First-principles data

| formula | space group | system | method | remark | result |
|---|---|---|---|---|---|
| Ca4Cu4SbAs3 | I4mm | at 5 GPa | HSE06 hybrid DFT | - | volume 19 Å³ per atom |
| ordered Sc1.5In0.5YN3 | Pmmm | - | GGA-PBEsol | - | hole mass (harmonic mean over directions) 0.414 m_e; shear modulus (Hill average) 122.6 GPa; Young's modulus (Hill average) 302.6 GPa; Poisson's ratio (Hill average) 0.234; longitudinal speed of sound in a polycrystal 7.905 km/s |
| Ag4Ta3Sc | I4mm | - | rev-vdW-DF2 | doubtful: it includes the strain energy of another functional's geometry | formation energy 0.2 eV per atom |
| AgCN | P6mm | - | rev-vdW-DF2 | - | electron effective mass 0.36 electron masses |
| NiPd2 | I4/mmm | - | HSE06 hybrid DFT | doubtful: the result may have an error that comes from the set-up or the analysis | lowest optical phonon at the zone centre (negative if imaginary) -96.93 cm⁻¹ |
| AlGaInSb3 | Cc | - | DFT-LDA | - | volume 30 Å³ per atom |
| V3Ag | Cmmm | on the lattice of Mo3Ag | r2SCAN meta-GGA | - | calculated band gap 0.0 eV |
| Al5Ni4Ru | P4/mmm | - | GGA-PBEsol | - | elastic constant C33 260.0 GPa; elastic constant C44 122.8 GPa; Poisson's ratio (Hill average) 0.280; longitudinal speed of sound in a polycrystal 6.839 km/s; transverse speed of sound in a polycrystal 3.779 km/s; elastic Debye temperature 546.5 K |
| TiHfSb | P4/nmm | - | PET-MAD-S 1.6 (machine-learned potential) | - | volume 20 Å³ per atom |
| NbSrP2O8 | C2/m | - | GGA-PBEsol | doubtful: a missing or small moment may come from starting with too little spin, or none | density of states within about 0.4 eV of the Fermi level 0.468 states/eV per atom |
| NiPd5 | P4/mmm | - | r2SCAN meta-GGA | - | lowest optical phonon at the zone centre (negative if imaginary) 56.80 cm⁻¹ |
| CdBeZn2S4 | P3m1 | +4.5% shear strain between [1-100] and [0001] | r2SCAN meta-GGA | - | lowest optical phonon at the zone centre (negative if imaginary) 42.93 cm⁻¹; mean electronic relative permittivity 5.337; long-wavelength refractive index (mean over directions) 2.310 |
| MoV4 | R-3m | - | PET-OMAD-S (machine-learned potential) | - | lowest optical phonon at the zone centre (negative if imaginary) 172.9 cm⁻¹ |
| Ga2Sb4N3As3 | Pmm2 | - | r2SCAN meta-GGA | doubtful: a label or description may not fit the structure that was computed | lattice constant a 3.632 Å; lattice constant b 4.855 Å |
| Bi2SrBaO2Se3 | Cm | - | r2SCAN meta-GGA | - | calculated band gap 1.6 eV |
| Cs2NaInH6 | Fm-3m | - | evGW@r²SCAN | - | calculated band gap 3.8 eV |
| MoCoN2 | P6_3mc | - | MS1 | - | calculated band gap 0.0 eV |
| Ag2SrSnCl6 | R3 | - | TASK | - | calculated band gap 4.4 eV |
| SbS2 | C2/m | -1% biaxial strain in the (001) plane | PET-MAD-S 1.6+D3(BJ) (machine-learned potential) | without LO-TO splitting | highest zone-center phonon 491 cm⁻¹ |
| Hf3Si3N8 | R-3m | - | optB88-vdW | - | formation energy -1.3 eV per atom |
| In2LaCs3S6 | Cm | - | GGA-PBEsol | - | lowest optical phonon at the zone centre (negative if imaginary) 52.12 cm⁻¹; mean electronic relative permittivity 5.805; long-wavelength refractive index (mean over directions) 2.409 |
| PbSnMg2PAs3 | P1 | - | HSE06 hybrid DFT | - | calculated band gap 0.9 eV |
| cubic perovskite NbCaO3 | Pm-3m | - | PBEsol+DMFT | - | largest lasting moment of a d shell in the paramagnet 0.135 μB; largest instantaneous moment of a d shell 1.488 μB; mass enhancement of the quasiparticles 1.188 |
| KTe | Pbam | -1.6% biaxial strain in the (001) plane | r2SCAN meta-GGA | - | lowest optical phonon at the zone centre (negative if imaginary) 27.52 cm⁻¹ |